Within PET-OMat-S (machine-learned potential), the neutral point defect V$_{Ti}$ (5-fold site) in Ti$_5$As$_3$ [P6$_3$/mcm] (32-atom cell, Ti-rich) is found to have a defect formation enthalpy ΔH$_f$ of 1.48 eV.
The point defect Ti$_{Y}$ in tetragonal YSi$_2$ (1 in 10) was studied in AM05, where its density of states within about 0.4 eV of the Fermi energy equals 0.469 states/eV per atom.
Within DFT (r2SCAN), the neutral point defect V$_{S}$ in Li$_5$PS [P4/mmm] (56-atom cell, from the pure elements) is found to have a defect formation enthalpy ΔH$_f$ of 4.99 eV.
Within DFT (PBEsol), the point defect In$_{Si}$ (site 1 of 2) in HfWSi$_2$C$_4$ [P3m1] (1 in 8) is found to have a substitution energy E$_{sub}$ of 2.84 eV.
Al$_4$Se$_3$S$_2$ [C2/m] was studied in MS0, where its density of states within about 0.4 eV of the Fermi energy equals 0.208 states/eV per atom.
Within DFT (r2SCAN), the (010) face of Sr$_3$RuC$_4$ [C2/m] (9.4 Å film) is found to have a calculated band gap of 0.00 eV.
The (001) face of V$_3$CrMn [Cmcm] (6.1 Å film) was studied in DFT (PBEsol), where its calculated band gap equals 0.00 eV.
Within hybrid DFT (HSE06), NiV$_2$O$_6$ [Amm2] is found to have a magnetization M of 0.22 Bohr magnetons per atom.
Within hybrid DFT (HSE06), the (11-20) surface of Au3AgZn4 [R-3m] (6.6 Å film) is found to have a WF of 4.61 eV.
The (11-20) surface of GaAl3N2P2 [P3m1] (3.5 Å film) was studied in r2SCAN+rVV10, where its CBM depth below vacuum equals 3.02 eV.
TaRhZn2 [Cmm2] was studied in HSE12, where its calculated band gap equals 0.00 eV.
The (110) face of CrNi$_5$Zn$_4$ [P4/mmm] (7.3 Å film) was studied in hybrid DFT (HSE06) (remark: doubtful), where its density of states within about 0.2 eV of the Fermi energy equals 0.282 states/eV per atom.